First-principles data

MgCu<sub>24</sub>Al<sub>7</sub> [Imm2, #44] | r²SCAN | ρ<sub>calc</sub> 7.43 g cm⁻³ | E<sub>hull</sub> (compound itself excluded from the hull) 6 meV per atom | cohesive energy (E<sub>coh</sub>) 3.94 eV atom⁻¹ | DOS(E<sub>F</sub>) 0.30 per eV per atom